First-principles data

PET-MAD-S 1.6 (machine-learned potential) predicts that hexagonal Al2Ag3In3 [P-6m2, hexagonal] has a formation energy of 0.10 eV per atom.
GGA-PBEsol predicts that rock-salt VC [Fm-3m, cubic] (-1% (001) biaxial strain) has a lowest optical phonon at the zone centre (negative if imaginary) of 560.0 cm⁻¹.